Calculated properties

Task: estimate the LAK result for Ba2SrAl2SnO9 (P-3m1) (remark: doubtful: it includes the strain energy of another functional's geometry).
Answer: mixing energy relative to Sr3Al2SnO9 and Ba3Al2SnO9 in the P-3m1 structure 3.264 meV per atom